- Hf5CuSb3 (P63/mcm), Bi at the Sb position, substitution level 1/12: r2SCAN density of states within about 0.4 eV of the Fermi energy 0.505 states/eV per atom
- GdB4 (P4/mbm), Ga at the B position (site 3 of 3), substitution level 1/32: HSE06 density of states within about 0.4 eV of the Fermi energy 0.103 states/eV per atom, spin polarization P close to the Fermi level -7.26 %, total spin magnetic moment of the cell 56.18 μB, highest spin magnetic moment among all atomic sites 7.024 μB
- La2Pd2SiGe3 (Amm2): rev-vdW-DF2 density of states within about 0.4 eV of the Fermi energy 0.420 states/eV per atom
- IrRhNi2Al4 (P4/mmm), Cu at the Ni position, substitution level 1/8: PBEsol density of states within about 0.4 eV of the Fermi energy 0.386 states/eV per atom
- LaTeO (Cmce): r2SCAN+rVV10 density of states within about 0.4 eV of the Fermi energy 0.180 states/eV per atom
- FeCo2Ga (P4/mmm), neutral Ga-on-Co antisite, periodic cell with 32 atoms: r2SCAN density of states within about 0.4 eV of the Fermi energy 0.383 states/eV per atom, spin polarization P close to the Fermi level -13.24 %, total spin magnetic moment of the cell 41.85 μB, highest spin magnetic moment among all atomic sites 3.032 μB
- Sn4GeSi3 (R3m): MS1 (remark: doubtful: the average over energy may be far from the value at the Fermi level itself, and can even change the other way) density of states within about 0.4 eV of the Fermi energy 0.196 states/eV per atom
- Tb2CoGa8 (P4/mmm), Ge substituting for Ga (site 2 of 3), 6.25% Ge: PBEsol (remark: not the ground state) density of states within about 0.4 eV of the Fermi energy 1.226 states/eV per atom, spin polarization P close to the Fermi level -72.83 %, total spin magnetic moment of the cell 22.78 μB, highest spin magnetic moment among all atomic sites 5.888 μB